When a 2D form of Ti2CTe2 in I4/mmm, no. 139 (1 monolayer) is calculated with DFT-LDA, the D(E) averaged from about 0.2 eV below to about 0.2 eV above EF is 1.121 states/eV per atom.